r2SCAN+D4 gives mercurous sulfate [Pmma, No. 51] a conduction-band density of states effective mass of 0.39 m₀, a minimum interband spacing to the next-higher band over near-edge electron states of 1.61 eV, a lightest principal electron mass of 0.20 m₀, a maximum directional electron effective mass of 0.61 m₀, an energy separation to the next conduction band at the CBM of 1.84 eV and a density of states effective mass of holes mdh of 0.61 m₀.
r2SCAN predicts that P2SrZn2 [P-3m1, No. 164] has a conduction-band density of states effective mass of 1.24 m₀, a lightest principal electron mass of 0.25 m₀, a maximum directional electron effective mass of 1.46 m₀, an energy separation to the next conduction band at the CBM of 2.19 eV, a density of states effective mass of holes mdh of 0.74 m₀ and an effective hole mass mh* along the direction of smallest mass of 0.30 m₀.
r2SCAN predicts that BaSiN2 [Cmce] has a conduction-band density of states effective mass of 2.48 m₀, a lightest principal electron mass of 0.80 m₀, a maximum directional electron effective mass of 1.14 m₀, an energy separation to the next conduction band at the CBM of 0.36 eV, a density of states effective mass of holes mdh of 1.27 m₀ and an effective hole mass mh* along the direction of smallest mass of 0.67 m₀.
r2SCAN+rVV10 gives NaSnI3 [Imm2] a conduction-band density of states effective mass of 1.55 m₀, a lightest principal electron mass of 0.07 m₀, an energy separation to the next conduction band at the CBM of 1.56 eV, a density of states effective mass of holes mdh of 2.12 m₀, an effective hole mass mh* along the direction of smallest mass of 0.18 m₀ and a maximum eigenvalue of the hole effective-mass tensor of 5.59 m₀.
r2SCAN+rVV10 gives CaLu2Te4 [P2/m] a conduction-band density of states effective mass of 0.55 m₀, a lightest principal electron mass of 0.22 m₀, a maximum directional electron effective mass of 2.71 m₀, an energy separation to the next conduction band at the CBM of 1.52 eV, a density of states effective mass of holes mdh of 0.64 m₀ and an effective hole mass mh* along the direction of smallest mass of 0.33 m₀.
r2SCAN+rVV10 gives Br2CsGeI [Cmcm, No. 63] a conduction-band density of states effective mass of 0.39 m₀, a lightest principal electron mass of 0.05 m₀, a maximum directional electron effective mass of 1.29 m₀, an energy separation to the next conduction band at the CBM of 0.42 eV, a density of states effective mass of holes mdh of 0.12 m₀ and an effective hole mass mh* along the direction of smallest mass of 0.06 m₀.
r2SCAN+rVV10 gives AlSe3Si [R-3, No. 148] a conduction-band density of states effective mass of 0.20 m₀, a lightest principal electron mass of 0.16 m₀, a maximum directional electron effective mass of 0.38 m₀, an energy separation to the next conduction band at the CBM of 1.00 eV, a density of states effective mass of holes mdh of 2.84 m₀ and an effective hole mass mh* along the direction of smallest mass of 0.84 m₀.
r2SCAN+rVV10 gives CuMgP5Sn3 [C2, No. 5] a conduction-band density of states effective mass of 0.09 m₀, a lightest principal electron mass of 0.10 m₀, a maximum directional electron effective mass of 0.11 m₀, an energy separation to the next conduction band at the CBM of 0.46 eV, a density of states effective mass of holes mdh of 0.82 m₀ and an effective hole mass mh* along the direction of smallest mass of 0.19 m₀.
r2SCAN gives ordered Sn0.5Ge0.5I2 [P21/m, No. 11] a conduction-band density of states effective mass of 1.96 m₀, a lightest principal electron mass of 0.09 m₀, a maximum directional electron effective mass of 27.03 m₀, an energy separation to the next conduction band at the CBM of 0.00 eV, a density of states effective mass of holes mdh of 1.47 m₀ and an effective hole mass mh* along the direction of smallest mass of 0.39 m₀.
r2SCAN+D4 predicts that GeSiAsH [Pnma] has a conduction-band density of states effective mass of 0.76 m₀, a minimum interband spacing to the next-higher band over near-edge electron states of 0.00 eV, a lightest principal electron mass of 0.15 m₀, a maximum directional electron effective mass of 1.04 m₀, an energy separation to the next conduction band at the CBM of 0.00 eV and a density of states effective mass of holes mdh of 0.78 m₀.
r2SCAN predicts that Li3FeN2 [Ibam] has a conduction-band density of states effective mass of 7.42 m₀, a lightest principal electron mass of 2.56 m₀, a maximum directional electron effective mass of 17.06 m₀, an energy separation to the next conduction band at the CBM of 0.19 eV, a density of states effective mass of holes mdh of 8.75 m₀ and an effective hole mass mh* along the direction of smallest mass of 3.08 m₀.
r2SCAN+rVV10 gives LiAg3Br4 [Pm-3m] a conduction-band density of states effective mass of 0.23 m₀, a lightest principal electron mass of 0.23 m₀, a maximum directional electron effective mass of 0.23 m₀, an energy separation to the next conduction band at the CBM of 0.72 eV, a density of states effective mass of holes mdh of 2.46 m₀ and an effective hole mass mh* along the direction of smallest mass of 0.73 m₀.
In experiments on CdIn2Se4 (α, P-42m), the electron mass is 0.15 m_e (300 K, thermoelectric power). r2SCAN+rVV10 predicts that β-cadmium indium selenide [I-4, No. 82] has a conduction-band density of states effective mass of 0.15 m₀, a lightest principal electron mass of 0.14 m₀, a maximum directional electron effective mass of 0.18 m₀, an energy separation to the next conduction band at the CBM of 1.81 eV, a density of states effective mass of holes mdh of 1.68 m₀ and an effective hole mass mh* along the direction of smallest mass of 0.75 m₀.
r2SCAN gives AlO8Sn2Ta [P2, No. 3] a conduction-band density of states effective mass of 0.44 m₀, a lightest principal electron mass of 0.39 m₀, a maximum directional electron effective mass of 0.51 m₀, an energy separation to the next conduction band at the CBM of 0.76 eV, a density of states effective mass of holes mdh of 6.47 m₀ and an effective hole mass mh* along the direction of smallest mass of 1.35 m₀.
r2SCAN+rVV10 gives CuRbSe4Y2 [Cmcm, No. 63] a conduction-band density of states effective mass of 0.89 m₀, a lightest principal electron mass of 0.30 m₀, a maximum directional electron effective mass of 2.26 m₀, an energy separation to the next conduction band at the CBM of 0.17 eV, a density of states effective mass of holes mdh of 0.89 m₀ and an effective hole mass mh* along the direction of smallest mass of 0.35 m₀.
r2SCAN predicts that scheelite-type lutetium arsenate has a conduction-band density of states effective mass of 0.43 m₀, a lightest principal electron mass of 0.43 m₀, a maximum directional electron effective mass of 0.48 m₀, an energy separation to the next conduction band at the CBM of 2.13 eV, a density of states effective mass of holes mdh of 8.52 m₀ and an effective hole mass mh* along the direction of smallest mass of 2.54 m₀.